First-principles data

* LaCu5PO [P4/nmm]: r2SCAN+rVV10 largest principal value of the plasma frequency tensor 4.50 eV, largest minus smallest principal plasma frequency 3.59 eV
* Y7Mg3Ru4Cl2 [P4mm]: r2SCAN+rVV10 largest principal value of the plasma frequency tensor 3.26 eV, largest minus smallest principal plasma frequency 2.86 eV
* TlTa2Te4 [R-3m]: r2SCAN+rVV10 largest principal value of the plasma frequency tensor 3.05 eV, mean in-plane plasma energy ħω_p 3.05 eV
* Lu2Mg2Ir [I4/mmm]: r2SCAN+rVV10 largest principal value of the plasma frequency tensor 4.59 eV, largest minus smallest principal plasma frequency 0.76 eV
* Ca3Pt2AuAs3 [P-6m2]: r2SCAN+rVV10 largest principal value of the plasma frequency tensor 5.22 eV, largest minus smallest principal plasma frequency 4.23 eV
* Hf3InC2 [P63/mmc]: r2SCAN+rVV10 largest principal value of the plasma frequency tensor 4.33 eV, largest minus smallest principal plasma frequency 2.84 eV
* Ni4Bi13I6 [Immm]: r2SCAN+rVV10 largest principal value of the plasma frequency tensor 4.01 eV, largest minus smallest principal plasma frequency 3.59 eV
* LuHf5CoTe2 [Amm2]: r2SCAN+rVV10 largest principal value of the plasma frequency tensor 5.37 eV, largest minus smallest principal plasma frequency 4.23 eV
* La3Ge3Cl2 [C2/m]: r2SCAN+rVV10 largest principal value of the plasma frequency tensor 2.83 eV, ωp,mid/ωp,min 2.2
* LiAlH [P4/mmm]: r2SCAN+rVV10 largest principal value of the plasma frequency tensor 7.65 eV, largest minus smallest principal plasma frequency 6.13 eV
* ZrTaTe6 [P21/m]: r2SCAN+rVV10 largest principal value of the plasma frequency tensor 6.71 eV, mean in-plane plasma energy ħω_p 4.98 eV
* KPd3Bi4 [P-3m1]: r2SCAN+rVV10 largest principal value of the plasma frequency tensor 4.76 eV, largest minus smallest principal plasma frequency 2.93 eV
* TiTa2Te6 [P-31m]: r2SCAN+rVV10 largest principal value of the plasma frequency tensor 4.29 eV, mean in-plane plasma energy ħω_p 4.29 eV
* La4H9 [I4/mmm]: r2SCAN+rVV10 largest principal value of the plasma frequency tensor 3.09 eV, largest minus smallest principal plasma frequency 1.31 eV
* ScZn9Sb2 [P321]: r2SCAN+rVV10 largest principal value of the plasma frequency tensor 5.00 eV, largest minus smallest principal plasma frequency 0.14 eV
* Ti2Mo3Si3 [Cmcm]: r2SCAN+rVV10 largest principal value of the plasma frequency tensor 4.22 eV